{"compound": "LaMg3Rh", "space_group": "No. 11", "method": "r2SCAN", "interband ε2 (3 eV)": 10, "interband ε2 (5 eV)": 4.5}
{"compound": "Au3Al", "space_group": "No. 59", "method": "r2SCAN", "interband ε2 (3 eV)": 12, "interband ε2 (5 eV)": 4.4}
{"compound": "Mg2PdGa2", "space_group": "No. 12", "method": "r2SCAN", "interband ε2 (3 eV)": 12, "interband ε2 (5 eV)": 3.8}
{"compound": "HfTiAs", "space_group": "No. 129", "method": "r2SCAN", "interband ε2 (0.5 eV)": 47, "interband ε2 (0.75 eV)": 33, "interband ε2 (1 eV)": 25, "interband ε2 (1.25 eV)": 26, "interband ε2 (1.5 eV)": 23, "interband ε2 (2 eV)": 19}